Compound  Symmetry  Case  Functional  Surface energy [J/m2]
Ta4W  I4/m  (121) surface  PBEsol  2.81
tetragonal indium aluminum arsenide (In$_{2}$AlAs$_{3}$)  I$\bar{4}$m2, tetragonal  (116) facet  r2SCAN  0.64
orthorhombic Ag$_{2}$ZnBr$_{2}$Cl$_{2}$  Pmn2$_{1}$, orthorhombic  (110) facet  r2SCAN+rVV10  0.21
Suzuki-phase Na$_{6}$MgBr$_{8}$  -  (110) facet  r2SCAN  0.26
rhombohedral Zn-Al compound ZnAl  R$\bar{3}$m, rhombohedral  (10$\bar{1}$7) facet  r2SCAN+D4  0.95
Li2CrO4  Pmn21  (101) surface, no spin  r2SCAN  0.32
alpha-strontium metasilicate  -  (11$\bar{1}$) facet  r2SCAN+rVV10  0.97
yttrium hafnate pyrochlore  -  (331) facet  r2SCAN  1.30